Computed values

According to r2SCAN+rVV10, GeAt2 [P63mc, No. 186] (on the lattice of SnAt2) has a mean NN distance of 3.145 angstrom and an average distance from the Ge site to its 6 nearest neighbors of 3.145 angstrom.
According to r2SCAN, hafnium indium nitride (Hf3InN) [Pm-3m, No. 221] (on the lattice of Ti3InN) has a mean NN distance of 2.267 angstrom and an average distance from the Hf site to its 2 nearest neighbors of 2.094 angstrom.
At the r2SCAN level, intermetallic YLuAu6 [Pmm2, No. 25] (+1.5% uniaxial strain along [001], other dimensions held) shows a mean NN distance of 2.960 angstrom, a distance from yttrium to the closest atom in its first coordination shell of 3.003 angstrom and a longest Y bond length in the first coordination shell of 3.075 angstrom.
At the r2SCAN level, magnesium lead tin sulfide (MgPb3Sn2S6) [P3m1, No. 156] (-1.5% biaxial strain in the (0001) plane, other dimensions held) shows a mean NN distance of 2.842 angstrom, a distance from sulfur to the closest atom in its first coordination shell of 2.685 angstrom and a longest S bond length in the first coordination shell of 2.967 angstrom.
At the HSE06 level, Sr2LuO3F [P4/nmm] (on the lattice of Sr2ScO3F) shows a mean NN distance of 2.194 angstrom and an average distance from the Lu site to its 5 nearest neighbors of 2.075 angstrom.
At the r2SCAN level, kesterite Cu2ZnSnSe4 [I-4] (+2.25% biaxial strain in the (110) plane, other dimensions held) shows a mean NN distance of 2.475 angstrom, a distance from tin to the closest atom in its first coordination shell of 2.608 angstrom and a longest Sn bond length in the first coordination shell of 2.620 angstrom.
At the r2SCAN level, Ti7Bi [I4/mmm] (+3% biaxial strain in the (110) plane, other dimensions held) shows a mean NN distance of 2.883 angstrom, a distance from bismuth to the closest atom in its first coordination shell of 2.882 angstrom and a longest Bi bond length in the first coordination shell of 3.172 angstrom.
At the r2SCAN level, intermetallic Rh5TlAl4 [P4/mmm, No. 123] (+3.6% shear strain between [100] and [001]) shows a mean NN distance of 2.572 angstrom, a distance from thallium to the closest atom in its first coordination shell of 2.845 angstrom and a longest Tl bond length in the first coordination shell of 3.080 angstrom.
At the r2SCAN+D3(BJ) level, iridium tin selenide (IrSnSe4) [P2/m, No. 10] (on the lattice of IrSnS4) shows a mean NN distance of 2.469 angstrom and an average distance from the Se site to its 3 nearest neighbors of 2.536 angstrom.
According to r2SCAN, intermetallic Sc6Zn5In [Cmmm, No. 65] (on the lattice of Sc6Zn5Al) has a mean NN distance of 2.849 angstrom and an average distance from the In site to its 14 nearest neighbors of 3.124 angstrom.
At the r2SCAN level, yttrium zirconium oxide (YZr4O10) [I4/m, No. 87] (+4.5% shear strain between [110] and [001]) shows a mean NN distance of 2.189 angstrom, a distance from zirconium to the closest atom in its first coordination shell of 2.169 angstrom and a longest Zr bond length in the first coordination shell of 2.275 angstrom.
At the r2SCAN level, hafnium iridium silicide (Hf2IrSi2) [P4/mbm, No. 127] (+3% shear strain between [100] and [001]) shows a mean NN distance of 2.505 angstrom, a distance from hafnium to the closest atom in its first coordination shell of 2.679 angstrom and a longest Hf bond length in the first coordination shell of 3.273 angstrom.
According to r2SCAN+rVV10, tin lead arsenide (SnPbAs2) [R3m, No. 160] (+2.4% shear strain between [11-20] and [1-100]) has a mean NN distance of 2.881 angstrom, a distance from tin to the closest atom in its first coordination shell of 2.818 angstrom and a longest Sn bond length in the first coordination shell of 2.926 angstrom.
At the r2SCAN level, yttrium cobalt palladium carbide (Y2CoPdC) [P4/mmm, No. 123] (+2% biaxial strain in the (001) plane, other dimensions held) shows a mean NN distance of 2.347 angstrom, a distance from cobalt to the closest atom in its first coordination shell of 1.786 angstrom and a longest Co bond length in the first coordination shell of 1.786 angstrom.
At the PBEsol level, BaMn2Pb2 [I4/mmm] (on the lattice of BaMn2Sn2) shows a mean NN distance of 2.861 angstrom and an average distance from the Pb site to its 5 nearest neighbors of 2.745 angstrom.
At the PBEsol level, FePd8Cu2 [C2/m] (+2% biaxial strain in the (001) plane, other dimensions held) shows a mean NN distance of 2.663 angstrom, a distance from iron to the closest atom in its first coordination shell of 2.675 angstrom and a longest Fe bond length in the first coordination shell of 2.757 angstrom.
At the r2SCAN level, intermetallic NiAu [Pm-3m, No. 221] (on the lattice of PdAu) shows a mean NN distance of 2.768 angstrom and an average distance from the Ni site to its 8 nearest neighbors of 2.768 angstrom.
According to PBEsol, lithium scandium hafnium oxide (LiScHf2O6) [R3, No. 146] (on the lattice of LiScPb2O6) has a mean NN distance of 2.080 angstrom and an average distance from the Hf site to its 6 nearest neighbors of 2.116 angstrom.
According to r2SCAN, intermetallic IrCuZnGa [I-4m2, No. 119] (+2.4% biaxial strain in the (001) plane, other dimensions held) has a mean NN distance of 2.676 angstrom, a distance from zinc to the closest atom in its first coordination shell of 2.676 angstrom and a longest Zn bond length in the first coordination shell of 2.767 angstrom.
According to PBEsol, intermetallic MnNi3Ga2 [P-3m1, No. 164] (spins 120° spiral) has a mean NN distance of 2.446 angstrom.
At the r2SCAN level, hafnium chromium nitride (Hf4CrN4) [I4/m, No. 87] (on the lattice of Hf4TiN4) shows a mean NN distance of 2.170 angstrom and an average distance from the Cr site to its 4 nearest neighbors of 2.185 angstrom.
At the r2SCAN+D3(BJ) level, Bi2Te3-type In2Te3 (+6.75% shear strain between [1-100] and [11-20]) shows a mean NN distance of 2.890 angstrom, a distance from tellurium to the closest atom in its first coordination shell of 2.848 angstrom and a longest Te bond length in the first coordination shell of 3.247 angstrom.
According to HSE06+D3, InGa3Te2Se2 [Cm] (-3% uniaxial strain along [010], other dimensions held) has a mean NN distance of 2.532 angstrom, a distance from gallium to the closest atom in its first coordination shell of 2.477 angstrom and a longest Ga bond length in the first coordination shell of 2.615 angstrom.
According to r2SCAN, MgCd3Se3Te [Pmm2, No. 25] (+1% biaxial strain in the (001) plane, other dimensions held) has a mean NN distance of 2.835 angstrom, a distance from cadmium to the closest atom in its first coordination shell of 2.846 angstrom and a longest Cd bond length in the first coordination shell of 3.002 angstrom.